Computed values

Task: estimate the HSE06-D3(BJ)//r2SCAN+rVV10 result for the reaction Sn (adatom) + Ge (top layer) → Sn (top layer) + Ge (adatom) (an adatom's exchange into the top layer) on clean Ge-terminated Si(001)-(2×1) (2.36 nm² cell) (remark: not checked against measurements).
Answer: reaction energy 0.51 eV and reaction energy (to the product, at the best site found) 0.19 eV

Task: estimate the RPBE//rev-vdW-DF2 result for the reaction Mo(HCl)(NH2)* → Mo(NH2)* + HCl* on Mo/N-terminated β-Mo2N(001) (remark: this method puts whole depositions too far uphill).
Answer: reaction energy (each species adsorbed separately) 0.21 eV

Q: What does r2SCAN+rVV10//rev-vdW-DF2 give for IrO(hfac)* → IrO* + hfac* on the Ir(211) surface (hfac: hexafluoroacetylacetonate) (remark: this method puts whole depositions too far uphill)?
A: The reaction energy (each species adsorbed separately) is -0.74 eV.

Task: estimate the RPBE//r2SCAN+rVV10 result for the etch step *RuCl2 + *Cl → RuCl3(g) (the Ru is an adatom, and takes Cl from the terrace) on Ru(0001) with a terrace Cl coverage of 4.0 nm⁻² (1.01 nm² cell) (remark: not checked against measurements; other bonds change too).
Answer: reaction energy (to the adsorbed products, before desorption) 0.43 eV

Task: estimate the RPBE//rev-vdW-DF2 result for the reaction of adsorbed SiCl with adsorbed H to give adsorbed HCl and adsorbed Si on the Si-terminated (111) surface of CoSi2 (remark: not checked against measurements).
Answer: reaction energy (each species adsorbed separately) 1.30 eV

Task: estimate the r2SCAN+rVV10 result for the reaction [C4H9S]* + HfI4 → I* + [C4H9S]HfI3 at a full inhibitor layer of butanethiol (bound by BuSH → C4H9S* + ½ H2; 6.1 per nm²) on clean (111) facet of Cu (1.48 nm² cell) (remark: not checked against measurements; a surface atom is drawn up, over an unknown barrier).
Answer: reaction energy (from the separated reactants to the adsorbed products) 1.45 eV and reaction energy (from the separated reactants to the separated products) 2.14 eV

Task: estimate the r2SCAN+rVV10 result for the reaction Br* + H* → HBr(g) (recombinative desorption) at facing atoms of two dimer rows (Si-Br and Si-H) on (001)-(2×1) surface of Si, clean away from the reaction site (2.36 nm² cell) (remark: not checked against measurements; a state with two lone dangling bonds may have a lower, spin-polarized form).
Answer: reaction energy (to the separated products) 2.82 eV

Task: estimate the HSE06-D3(BJ)//r2SCAN+rVV10 result for the reaction O-H* + Ru(tmm)(CO)3 → O-Ru(CO)3(tmm·H)* (Ru(tmm)(CO)3 = tricarbonyl(trimethylenemethane)ruthenium) on SiO2 (amorphous, dried, strained exposed Si, 1.4 free OH/nm²) (1.45 nm² cell) (remark: not checked against measurements; one patch of a glass that a learned potential made; the slab has a lower form).
Answer: reaction energy (from the separated reactants to the adsorbed products) -0.83 eV

Q: What does rev-vdW-DF2//r2SCAN+rVV10 give for the reaction GeCl4 → GeCl3* + Cl* on amorphous Al2O3 with 7.2 OH per nm² (1.11 nm² cell) (remark: not checked against measurements; a product has no bond to the surface, and might desorb; one patch of a glass that a learned potential made; the slab has a lower form)?
A: The reaction energy (from the separated reactants to the adsorbed products) is -0.91 eV.

Q: What does RPBE//rev-vdW-DF2 give for the reaction Mo(CH2CHCH2)(CO)* → Mo(CH2CHCH2)* + CO* on Mo(321) (remark: this method puts whole depositions too far uphill)?
A: The reaction energy (each species adsorbed separately) is 0.31 eV.

Task: estimate the rev-vdW-DF2 result for the surface reaction Cu(CH3NC(CH3)NCH2)(ads) → Cu(ads) + CH3NC(CH3)NCH2(ads) on θ-CuAl2(001), Al-terminated (remark: this method puts whole depositions too far uphill; the surface itself rearranges).
Answer: reaction energy (each species adsorbed separately) -0.30 eV

Task: estimate the rev-vdW-DF2 result for the reaction CO2* → CO* + O* on Si-terminated tetragonal MoSi2(112) (remark: not checked against measurements).
Answer: reaction energy (each species adsorbed separately) -0.03 eV